Computed values

trigonal F6NiPt [P-31c], T = 300 K by r2SCAN+U -> percentage ratio of third-order to harmonic forces under classical thermal sampling 16, percentage contribution of four-phonon processes to the scattering of heat-carrying phonons 7, tunnelling contribution as a percentage of thermal conductivity 5
triclinic CrLiMo2O8 [P-1], T = 300 K by r2SCAN+U -> percentage ratio of third-order to harmonic forces under classical thermal sampling 14, percentage contribution of four-phonon processes to the scattering of heat-carrying phonons 18, tunnelling contribution as a percentage of thermal conductivity 28
KSrVO4 [P212121], at 300 K by r2SCAN -> percentage ratio of third-order to harmonic forces under classical thermal sampling 16, percentage contribution of four-phonon processes to the scattering of heat-carrying phonons 16, tunnelling contribution as a percentage of thermal conductivity 28
MnSc2S4 [C2/m], at 600 K by r2SCAN -> percentage ratio of third-order to harmonic forces under classical thermal sampling 26, percentage contribution of four-phonon processes to the scattering of heat-carrying phonons 15, tunnelling contribution as a percentage of thermal conductivity 18
monoclinic AlGaS3 [Cc], T = 600 K by r2SCAN -> percentage ratio of third-order to harmonic forces under classical thermal sampling 24, percentage contribution of four-phonon processes to the scattering of heat-carrying phonons 18, tunnelling contribution as a percentage of thermal conductivity 5
MoMn2P12 [C2/c], at 600 K by r2SCAN -> percentage ratio of third-order to harmonic forces under classical thermal sampling 17, percentage contribution of four-phonon processes to the scattering of heat-carrying phonons 5, tunnelling contribution as a percentage of thermal conductivity 4
SiSeS [Cmmm], at 600 K by r2SCAN+rVV10 -> percentage ratio of third-order to harmonic forces under classical thermal sampling 22, percentage contribution of four-phonon processes to the scattering of heat-carrying phonons 30, tunnelling contribution as a percentage of thermal conductivity 4
tetragonal O5Sc2Si [I4_1/amd], T = 600 K by r2SCAN -> percentage ratio of third-order to harmonic forces under classical thermal sampling 19, percentage contribution of four-phonon processes to the scattering of heat-carrying phonons 15, tunnelling contribution as a percentage of thermal conductivity 20